Simulation summary

a (001)-oriented K2NiF4-type PbBa₂O₄ surface (6.7 Å film) was studied in PBE, where its mean distance to the nearest neighbour equals 2.385 Å, its distance between the film's outermost nuclei equals 4.318 Å and its shortest distance between two atoms equals 2.159 Å.
a (110)-oriented B2 AlNi surface (Pm-3m, no. 221) (6.1 Å film) was studied in PBEsol, where its mean distance to the nearest neighbour equals 2.435 Å, its distance between the film's outermost nuclei equals 4.218 Å and its shortest distance between two atoms equals 2.386 Å.
Within LDA, a (10-10)-oriented hcp Ru surface (P6₃/mmc, no. 194) (11.6 Å film) is found to have a mean distance to the nearest neighbour of 2.594 Å, a distance between the film's outermost nuclei of 9.827 Å and a shortest distance between two atoms of 2.579 Å.
a (11-20)-oriented FeCuOSe surface (P3m1, no. 156) (5.2 Å film) was studied in PBE (remark: not the ground state), where its mean distance to the nearest neighbour equals 2.023 Å, its distance between the film's outermost nuclei equals 4.564 Å and its shortest distance between two atoms equals 1.819 Å.